Computed values

Crystal & Space group & Case & Method & Remark & Result \\
\hline
TlAgI2 & I4/mcm & holes & HSE06 with spin–orbit coupling & - & Seebeck coefficient at 900 K (doping 1e+18 per cm³) 638 μV/K; Seebeck coefficient at 900 K (doping 1e+19 per cm³) 441 μV/K; Seebeck coefficient at 900 K (doping 1e+20 per cm³) 260 μV/K; Seebeck coefficient at 900 K (doping 1e+21 per cm³) 132 μV/K \\
AgIn$_{3}$P$_{2}$Te$_{2}$ & P-4m2 & electrons & HSE06 with spin–orbit coupling & - & Seebeck coefficient at 900 K (doping 1e+18 per cm³) -298 μV/K; Seebeck coefficient at 900 K (doping 1e+19 per cm³) -160 μV/K; Seebeck coefficient at 900 K (doping 1e+20 per cm³) -96 μV/K \\
Ga$_{2}$Te$_{5}$ & Cc & holes & r2SCAN with spin–orbit coupling & The undoped crystal's own electrons and holes change the coefficient by 10 μV/K or more up to 10¹⁹ per cm³ at 900 K, and the second set's often at heavier doping and lower temperature too. Those values hang on the gap, and on giving electrons and holes the same relaxation time. r2SCAN usually makes a gap too narrow. HSE06 gives these bands a gap of 1.11 eV & Seebeck coefficient at 900 K (doping 1e+18 per cm³) 142 μV/K; Seebeck coefficient at 900 K (doping 1e+19 per cm³) 494 μV/K; Seebeck coefficient at 900 K (doping 1e+20 per cm³) 321 μV/K; Seebeck coefficient at 900 K (doping 1e+21 per cm³) 128 μV/K \\
Sb$_{2}$Te$_{5}$ & C2/m & holes & HSE06 with spin–orbit coupling & - & Seebeck coefficient at 900 K (doping 1e+18 per cm³) -49 μV/K; Seebeck coefficient at 900 K (doping 1e+19 per cm³) 286 μV/K; Seebeck coefficient at 900 K (doping 1e+20 per cm³) 197 μV/K; Seebeck coefficient at 900 K (doping 1e+21 per cm³) 58 μV/K \\
BaBi2F12 & P-1 & electrons & r2SCAN with spin–orbit coupling & - & Seebeck coefficient at 900 K (doping 1e+18 per cm³) -632 μV/K; Seebeck coefficient at 900 K (doping 1e+19 per cm³) -434 μV/K; Seebeck coefficient at 900 K (doping 1e+20 per cm³) -241 μV/K; Seebeck coefficient at 900 K (doping 1e+21 per cm³) -75 μV/K \\
P2S7 & P-1 & electrons & HSE06 with spin–orbit coupling & - & Seebeck coefficient at 900 K (doping 1e+18 per cm³) -712 μV/K; Seebeck coefficient at 900 K (doping 1e+19 per cm³) -514 μV/K; Seebeck coefficient at 900 K (doping 1e+20 per cm³) -317 μV/K; Seebeck coefficient at 900 K (doping 1e+21 per cm³) -136 μV/K \\
half-Heusler NbFeSb & - & electrons & HSE06 with spin–orbit coupling & - & Seebeck coefficient at 900 K (doping 1e+18 per cm³) -604 μV/K; Seebeck coefficient at 900 K (doping 1e+19 per cm³) -414 μV/K; Seebeck coefficient at 900 K (doping 1e+20 per cm³) -226 μV/K; Seebeck coefficient at 900 K (doping 1e+21 per cm³) -103 μV/K \\
GaTaO4 & C2/m & electrons & HSE06 with spin–orbit coupling & - & Seebeck coefficient at 900 K (doping 1e+18 per cm³) -722 μV/K; Seebeck coefficient at 900 K (doping 1e+19 per cm³) -524 μV/K; Seebeck coefficient at 900 K (doping 1e+20 per cm³) -328 μV/K; Seebeck coefficient at 900 K (doping 1e+21 per cm³) -148 μV/K \\
chalcopyrite BeGeP$_{2}$ & - & holes & r2SCAN with spin–orbit coupling & The undoped crystal's own electrons and holes change the coefficient by 10 μV/K or more up to 10¹⁸ per cm³ at 900 K, and the second set's often at heavier doping and lower temperature too. Those values hang on the gap, and on giving electrons and holes the same relaxation time. r2SCAN usually makes a gap too narrow. HSE06 gives these bands a gap of 1.58 eV & Seebeck coefficient at 900 K (doping 1e+18 per cm³) 658 μV/K; Seebeck coefficient at 900 K (doping 1e+19 per cm³) 470 μV/K; Seebeck coefficient at 900 K (doping 1e+20 per cm³) 277 μV/K; Seebeck coefficient at 900 K (doping 1e+21 per cm³) 108 μV/K \\
Ca$_{3}$SiO & Imma & electrons & r2SCAN with spin–orbit coupling & The undoped crystal's own electrons and holes change the coefficient by 10 μV/K or more up to 10¹⁸ per cm³ at 600 K and up to 10¹⁹ at 900 K, and the second set's often at heavier doping and lower temperature too. Those values, of which some even have their sign reversed, hang on the gap, and on giving electrons and holes the same relaxation time. r2SCAN usually makes a gap too narrow. HSE06 gives these bands a gap of 0.58 eV & Seebeck coefficient at 900 K (doping 1e+18 per cm³) 20 μV/K; Seebeck coefficient at 900 K (doping 1e+19 per cm³) -158 μV/K; Seebeck coefficient at 900 K (doping 1e+20 per cm³) -154 μV/K \\
NaBaBi & P-62m & electrons & HSE06 with spin–orbit coupling & - & Seebeck coefficient at 900 K (doping 1e+18 per cm³) -276 μV/K; Seebeck coefficient at 900 K (doping 1e+19 per cm³) -189 μV/K; Seebeck coefficient at 900 K (doping 1e+20 per cm³) -123 μV/K \\
La4O4Se3 & Amm2 & holes & r2SCAN with spin–orbit coupling & - & Seebeck coefficient at 900 K (doping 1e+18 per cm³) 746 μV/K; Seebeck coefficient at 900 K (doping 1e+19 per cm³) 548 μV/K; Seebeck coefficient at 900 K (doping 1e+20 per cm³) 349 μV/K; Seebeck coefficient at 900 K (doping 1e+21 per cm³) 146 μV/K \\
C$_{5}$H$_{5}$Cs & Pnma & holes & r2SCAN with spin–orbit coupling & The holes are so heavy that they may hop rather than move in bands, which the calculation assumes & Seebeck coefficient at 900 K (doping 1e+18 per cm³) 869 μV/K; Seebeck coefficient at 900 K (doping 1e+19 per cm³) 671 μV/K; Seebeck coefficient at 900 K (doping 1e+20 per cm³) 472 μV/K; Seebeck coefficient at 900 K (doping 1e+21 per cm³) 273 μV/K \\
Janus SnSeS & - & holes & r2SCAN with spin–orbit coupling & The undoped crystal's own electrons and holes change the coefficient by 10 μV/K or more up to 10¹⁸ per cm³ at 900 K, and the second set's often at heavier doping and lower temperature too. Those values hang on the gap, and on giving electrons and holes the same relaxation time. r2SCAN usually makes a gap too narrow. HSE06 gives these bands a gap of 1.48 eV & Seebeck coefficient at 900 K (doping 1e+18 per cm³) 384 μV/K; Seebeck coefficient at 900 K (doping 1e+19 per cm³) 586 μV/K; Seebeck coefficient at 900 K (doping 1e+20 per cm³) 396 μV/K; Seebeck coefficient at 900 K (doping 1e+21 per cm³) 216 μV/K \\
CuScTe$_{2}$ & C2/m & holes & HSE06 with spin–orbit coupling & - & Seebeck coefficient at 900 K (doping 1e+18 per cm³) 141 μV/K; Seebeck coefficient at 900 K (doping 1e+19 per cm³) 274 μV/K; Seebeck coefficient at 900 K (doping 1e+20 per cm³) 174 μV/K \\
TiRuIrIn & F-43m & holes & r2SCAN with spin–orbit coupling & The undoped crystal's own electrons and holes change the coefficient by 10 μV/K or more up to 10²⁰ per cm³ at 300 K, up to 10²⁰ at 600 K and up to 10²⁰ at 900 K, and the second set's often at heavier doping and lower temperature too. Those values, of which some even have their sign reversed, hang on the overlap, and on giving electrons and holes the same relaxation time. HSE06 gives these bands a gap of 0.26 eV & Seebeck coefficient at 900 K (doping 1e+18 per cm³) 9 μV/K; Seebeck coefficient at 900 K (doping 1e+19 per cm³) 11 μV/K; Seebeck coefficient at 900 K (doping 1e+20 per cm³) 25 μV/K; Seebeck coefficient at 900 K (doping 1e+21 per cm³) 54 μV/K \\
CdZn3O4 & P3m1 & holes & r2SCAN with spin–orbit coupling & The undoped crystal's own electrons and holes change the coefficient by 10 μV/K or more up to 10¹⁸ per cm³ at 600 K and up to 10¹⁹ at 900 K, and the second set's often at heavier doping and lower temperature too. Those values, of which some even have their sign reversed, hang on the gap, and on giving electrons and holes the same relaxation time. r2SCAN usually makes a gap too narrow. HSE06 gives these bands a gap of 1.70 eV & Seebeck coefficient at 900 K (doping 1e+18 per cm³) -262 μV/K; Seebeck coefficient at 900 K (doping 1e+19 per cm³) 171 μV/K; Seebeck coefficient at 900 K (doping 1e+20 per cm³) 379 μV/K; Seebeck coefficient at 900 K (doping 1e+21 per cm³) 196 μV/K \\
Sr$_{2}$Al$_{2}$O$_{5}$ & Ima2 & electrons & r2SCAN with spin–orbit coupling & - & Seebeck coefficient at 900 K (doping 1e+18 per cm³) -549 μV/K; Seebeck coefficient at 900 K (doping 1e+19 per cm³) -352 μV/K; Seebeck coefficient at 900 K (doping 1e+20 per cm³) -168 μV/K \\
strontianite (SrCO$_{3}$) & Pnma & electrons & r2SCAN with spin–orbit coupling & - & Seebeck coefficient at 900 K (doping 1e+18 per cm³) -639 μV/K; Seebeck coefficient at 900 K (doping 1e+19 per cm³) -441 μV/K; Seebeck coefficient at 900 K (doping 1e+20 per cm³) -248 μV/K; Seebeck coefficient at 900 K (doping 1e+21 per cm³) -88 μV/K \\
Bi$_{2}$ScAlO$_{6}$ & P2$_{1}$/c & holes & r2SCAN with spin–orbit coupling & - & Seebeck coefficient at 900 K (doping 1e+18 per cm³) 748 μV/K; Seebeck coefficient at 900 K (doping 1e+19 per cm³) 550 μV/K; Seebeck coefficient at 900 K (doping 1e+20 per cm³) 352 μV/K; Seebeck coefficient at 900 K (doping 1e+21 per cm³) 166 μV/K \\
SmH3 & P-3c1 & electrons & HSE06 & - & Seebeck coefficient at 900 K (doping 1e+18 per cm³) -51 μV/K; Seebeck coefficient at 900 K (doping 1e+19 per cm³) -290 μV/K; Seebeck coefficient at 900 K (doping 1e+20 per cm³) -150 μV/K \\
Ca$_{6}$Ge$_{2}$O & Fm-3m & holes & HSE06 with spin–orbit coupling & - & Seebeck coefficient at 900 K (doping 1e+18 per cm³) -254 μV/K; Seebeck coefficient at 900 K (doping 1e+19 per cm³) 447 μV/K; Seebeck coefficient at 900 K (doping 1e+20 per cm³) 387 μV/K; Seebeck coefficient at 900 K (doping 1e+21 per cm³) 201 μV/K \\
NaBa3BiO6 & R-3c & electrons & r2SCAN with spin–orbit coupling & - & Seebeck coefficient at 900 K (doping 1e+18 per cm³) -576 μV/K; Seebeck coefficient at 900 K (doping 1e+19 per cm³) -379 μV/K; Seebeck coefficient at 900 K (doping 1e+20 per cm³) -193 μV/K; Seebeck coefficient at 900 K (doping 1e+21 per cm³) -56 μV/K \\
Bi$_{3}$O$_{2}$S$_{3}$ & I4/mmm & electrons & HSE06 with spin–orbit coupling & - & Seebeck coefficient at 900 K (doping 1e+18 per cm³) -169 μV/K; Seebeck coefficient at 900 K (doping 1e+19 per cm³) -198 μV/K; Seebeck coefficient at 900 K (doping 1e+20 per cm³) -145 μV/K \\